Computed values

When gaseous InH3 (name: indium trihydride) is calculated with binary-encounter-Bethe (BEB) theory on Hartree-Fock orbitals with an ωB97M-V threshold (remark: this method missed its lab check), the maximum total ionisation cross section by electron impact is 5.56 Å².

When InAs (F-43m) with Ti replacing 3.12% of the In atoms (5.6×10²⁰ cm⁻³) (neutral-dopant supercell, cell held at the pristine r2SCAN+rVV10 lattice, point symmetry -42m at the site, spin-orbit coupling omitted) is calculated with LAK on r²SCAN geometries (remark: not checked against measurements; another form is close in energy, and other methods may prefer it; other states lie between the host-like edges), the calculated ΔEg on doping (host-like band edges) is 0.174 eV.

We ran LAK on r²SCAN geometries on an O atom (bonded to 1 In, 1 Ga and 2 Zn; 3.90 Å from the defect) at interstitial H (charge -1; as a hydroxyl; nearest metals Ga at 2.6 Å, Ga at 2.6 Å, Ga at 2.8 Å, Ga at 3.4 Å and Zn at 3.4 Å) in amorphous In-Ga-Zn oxide (In:Ga:Zn = 2:3:1) (remark: such values missed their lab check; a learned potential made the glass; it may ionize in a larger cell; metals trap two of the electrons, and in HSE06 such forms are almost never as stable as charge +1) and found that its C_Q (e²qQ/h) of ¹⁷O is -0.94 MHz.

When an ordered monolayer of the sulfonic acid C8H18O3S (R-SO3H → RSO3* + H*, R = octyl, H* on a surface anion) on clean GaN(10-10) surface is calculated with r²SCAN+rVV10 on rev-vdW-DF2 geometries (remark: this kind of calculation missed its lab check), the most favourable monolayer density in terms of energy per molecule (of 2.43, 3.04 and 4.06) is 3.04 molecules/nm².

When atomic Al adsorbed on Al-terminated Al3Ti(110) precovered with 10.7 C per nm² (supercell area of 1.4 nm²) is calculated with rev-vdW-DF2 (remark: the surface itself rearranges; the layer rearranges into a lower form than its reference; the layer has a lower arrangement that the search missed; may include a further rebuilding of the surface), the nearest-neighbour distance from adsorbate Al to surface Al is 2.63 Å and the nearest surface Ti distance from adsorbate Al is 3.15 Å.

We ran RPBE on rescaled rev-vdW-DF2 geometries on inward diffusion of H at the Si-terminated (011) surface of RhSi in the MnP structure (b<a<c axes, the most weakly bound of 8 adsorbed H atoms per cell (10.1 atoms/nm²), the others staying on the surface, from the minimum-energy site at the surface to the minimum-energy site in the 0–2.15 Å depth range) (remark: not checked against measurements) and found that its overall activation energy (no ZPE) is 1.00 eV.

We ran harmonic transition-state theory on r²SCAN+rVV10//rev-vdW-DF2 on the reaction IrCp(CO)2* → Ir(CO)2* + (Cp)* on Ir(111) precovered with 1.9 (Cp) per nm² (supercell area of 1.61 nm²) (remark: the same calculation in rev-vdW-DF2 missed its lab check on clean surfaces' barriers; the layer has a lower arrangement that the search missed; may be too fast, as any rise to the separated fragments isn't counted) and found that its log10 γ (reaction probability per gas-phase collision with the surface, no blocking by the layer, 300 °C) is 0.0.

When a short-circuited Ru(0001)/wurtzite Al0.67Sc0.33N(0001)/Ru(0001) capacitor (8 cation planes thick, ordered alloy with zigzag chains of the rarer cation, hcp Ru strained to fit the film, abrupt single-domain model, with 2/3 N added for each outermost cation at its top interface, polarized toward the top interface) is calculated with TASK on r²SCAN+rVV10 geometries (remark: not checked against measurements), the Φn(top interface) − Φn(stoichiometric top interface) is 0.41 eV.

When thermal ALD of Pt on Pt(111) with a Pt(CH3)3Cp half-cycle then a H2 half-cycle (doses: 10 Pa for 2 s then 100 Pa for 10 s, with 5 s purges) is calculated with a mean-field microkinetic model on RPBE//rev-vdW-DF2 (worse than guessing on published processes) (remark: this model missed its lab check; the precursor already loosens a ligand as it lands; the model has no sink for the precursor's carbon, so any that stays limits growth; no growth of Pt; that may be false, as this functional puts deposition too far uphill), the net Pt deposition per ALD cycle at 100 °C is 0.00 atoms/nm², the net Pt deposition per ALD cycle at 200 °C is 0.00 atoms/nm², the net Pt deposition per ALD cycle at 300 °C is 0.00 atoms/nm² and the net Pt deposition per ALD cycle at 400 °C is 0.00 atoms/nm².

When HCOOH* → HCOO* + H* on Ru(10-15) with 1.2 nm⁻² of preadsorbed 1,3-cyclohexadiene (1.69 nm² cell, chd: 1,3-cyclohexadiene) is calculated with harmonic transition-state theory on r²SCAN+rVV10//rev-vdW-DF2 (remark: the same calculation in rev-vdW-DF2 missed its lab check on clean surfaces' barriers; any barrier to entering the layer is left out), the log10 γ (reaction probability per gas-phase collision with the surface, no blocking by the layer, 300 °C) is 0.0.

We ran DD-PBE0 on HSE06 geometries on the vacancy–F complex (V(O)–F(O)) in A-lanthana (charge -1, spin 1, on the O site with 6 La at a mean 2.73 Å and the O site with 4 La at a mean 2.39 Å, about Cs symmetry, nucleus: La with 6 O at 2.38 to 2.85 Å, 3.68 Å from the atom with the most spin) (remark: hardly checked against measurements for such a metal; the orbital term is left out, and may be large; the isotropic part lacks core polarization) and found that its ¹³⁹La isotropic hyperfine coupling constant is -7.68 MHz and its anisotropic ¹³⁹La hyperfine coupling constant b (A∥ = a + 2b) is 3.62 MHz.

We ran TASK on r²SCAN geometries on Zn2SnO4 (P4122) with Ti at 3.12% of the Zn positions and a dopant density of 7.7×10^20 cm^-3 (periodic supercell, dopant charge state q = 0, site next to 6 O, undoped r2SCAN cell parameters, SOC not included) (remark: not checked against measurements) and found that its ΔEV on doping (host-core aligned) is -0.026 eV, its VBM spectral weight is 90 %, its proportion of the VBM wavefunction residing on Ti is 0.0 %, its minority-minus-majority spin splitting of the valence band maximum (VBM) is 0.000 eV, its host-core-aligned shift of the conduction band minimum (CBM) with doping is -0.042 eV and its CBM spectral weight is 86 %.